First-principles data

r2SCAN+rVV10 run on initially bare InP(110), after adsorbing 2.0 HBr per nm², 1.47 nm² cell (remark: from a provisional projection) finished: initial-state average ICOHP of the back bonds to P left unbroken, for surface In that gains 1 added Br neighbours = -4.89 eV, ICOHP_avg,after of retained In–P back bonds for surface In coordinated by 1 added Br = -4.35 eV